Computed values

Compound & Space group & System & Theory & Result \\
\hline
cubic double perovskite MgSr2TeO6 & Fm-3m & holes & r2SCAN+SOC & Seebeck coefficient at 300 K (doping 1e+18 per cm³) 720 μV/K; Seebeck coefficient at 300 K (doping 1e+19 per cm³) 522 μV/K; Seebeck coefficient at 300 K (doping 1e+20 per cm³) 326 μV/K; Seebeck coefficient at 300 K (doping 1e+21 per cm³) 148 μV/K \\
monoclinic CrPSe3S & C2/m & at a temperature of 300 K & r2SCAN+rVV10 & median speed (heat carriers along the worst direction) 1.3 km/s; median lifetime (heat carriers along the worst direction) 42 ps \\